Calculated properties

Crystal & System & Functional & Remark & Result \\
\hline
4-cation-layer (0001) free-standing slab of La2O3 in the hexagonal P-3m1 phase & F-substituted ending, 3 times 2 F in place of one O, per face per 53 Å² cell, 2×2, hkl relative to a 3.9 Å × 3.9 Å × 6.1 Å cell & LDA on r²SCAN+rVV10 geometries & not checked against measurements; the film left that phase as it relaxed, and what it became depends on the search; the phase may yet survive in DFT & excess energy per surface area (mean of both faces, relative to the crystal and free HF and H2O at 0 K) -1.758 J/m²; energy relative to the bulk hexagonal (P-3m1) phase and free HF and H2O at 0 K -732.8 meV per cation; energy change from the bare film (per O replaced by 2 F, taking up HF and giving off H2O, negative if favorable) -3.029 eV; magnitude of the difference between its faces' vacuum levels 0.00 eV \\
unsupported orthorhombic SnO2(001) film (α-PbO2 type, Pbcn, 2 cation layers) & clean slab, indexed to a 4.7 × 5.7 × 5.2 Å bulk cell & PBEsol on r²SCAN+rVV10 geometries & not checked against measurements; the film left that phase as it relaxed, and what it became depends on the search & excess energy per surface area (mean of both faces, relative to the crystal) 1.393 J/m²; energy relative to the bulk rutile (P42/mnm) phase 1219.3 meV per cation; magnitude of the difference between its faces' vacuum levels 0.00 eV \\
vacuum-separated Hf0.5Zr0.5O2 (001) slab containing 6 cation planes and constructed from the non-centrosymmetric orthorhombic structure (space group Pca2_1) & c is the polar axis, cation planes alternate between Hf and Zr, top and bottom surfaces each gain 2 H2O per cell (26 Å²), face names follow the as-cut polarization & r²SCAN on r²SCAN+rVV10 geometries & not checked against measurements; the film left that phase as it relaxed, and what it became depends on the search & excess energy per surface area (mean of both faces, relative to the crystal and free H2O at 0 K) -0.201 J/m²; energy relative to the bulk monoclinic (P21/c) phase and free H2O at 0 K 0.1 meV per cation \\
unsupported (10-10) slab of corundum-type α-Ga2O3 (space group R-3c) containing 3 cation layers & clean slab, indexed to a 5.0 × 5.0 × 13.4 Å bulk cell & one-shot HSE06 on r²SCAN+rVV10 orbitals and geometries & not checked against measurements; the film left that phase as it relaxed, and what it became depends on the search & excess energy per surface area (mean of both faces, relative to the crystal) 1.136 J/m²; energy relative to the bulk β (C2/m) phase 864.9 meV per cation \\